{"formula": "Ta", "sg": "Im3̄m", "case": "random substitution of tantalum by zinc, N_defects/N_sites = 6.0/100", "xc": "GGA-PBEsol", "density of states at the Fermi level [states/(eV atom)]": 1.1}